First-principles data

Calculations on In4Sb3Bi (Pmm2) (+3% shear strain between [010] and [001]) with DFT-PBEsol yield an energy relative to the unstrained cell of 2.319 meV/atom and a shear stress of 0.720 GPa.